PET-OMat-S (machine-learned potential) predicts that Na3As in P63/mmc has a bulk modulus of 21 GPa. When Na3As (P63/mmc) is measured, the bulk modulus is 24.5 GPa (α). r2SCAN predicts that Mg2SrN2 in P-3m1 (-1.2% (0001) biaxial strain) has a theoretical band gap of 2.33 eV. optB88-vdW gives Pb2ZrSnO6 in Pmm2 a theoretical smallest direct gap of 2.253 eV. PBEsol predicts that ordered Mg0.5Cd0.25Zn0.25O in C2/m has a shortest distance from Mg to its first shell of neighbours of 2.169 Å and a longest distance from Mg to its first shell of neighbours of 2.202 Å. PET-MAD-S 1.6 (machine-learned potential) gives GaMg4Sb in R-3m an energy of formation of -0.31 eV per atom. LDA predicts that WRuO5 in Amm2 (+0.75% (100) biaxial strain) has a density of states at the Fermi level of 0.237 states/eV per atom. PBE+D3(BJ) predicts that ordered NbWS0.5Se3.5 in Pm (+2% (001) biaxial strain) has a density of states within about 0.4 eV of the Fermi level of 0.446 states/eV per atom, an energy relative to the unstrained cell of 9.663 meV/atom and a mean in-plane stress, positive in tension of 3.855 GPa. rVV10 predicts that ReMoTe4 in P-6m2 has a volume of 26.8 Å³ per atom. PBEsol predicts that ScGa3O6 in Cm has a lattice constant a of 11.13 Å, a lattice constant b of 3.049 Å, a lattice constant c of 6.459 Å, a density of 5.510 g/cm³, a mean distance to the nearest neighbour of 1.921 Å and a β of the conventional cell of 105.8 °. PBEsol gives calcite (CaCO3) an energy of formation of -2.36 eV per atom. As measured, CaCO3 (R-3c) has a formation enthalpy of -1211.8 kJ/mol (298 K). HSEsol gives TiSiC2 in P63mc (at 8 GPa) a theoretical band gap of 1.56 eV. PBE predicts that Sc3AlGaN5 in Imm2 (+0.75% biaxial strain in the (010) plane) has a lattice constant a of 3.114 Å, a lattice constant b of 4.434 Å, a lattice constant c of 15.46 Å, a density of 4.693 g/cm³, a mean distance to the nearest neighbour of 2.156 Å and a shortest distance from Ga to its first shell of neighbours of 2.113 Å.